Simulation summary

crystal	symmetry	functional	result
Ta3TeI4Br3	P3m1	r2SCAN+rVV10	volume 30.1 Å³/atom
Ta5ReRu4	R-3m, no. 166	PBE	net magnetic moment 0.00 μB/atom
TlBaI3	Pnma, no. 62	r2SCAN+rVV10	volume 42.9 Å³/atom
MnHg	P4/mmm, no. 123	r2SCAN	net magnetic moment 0.00 μB/atom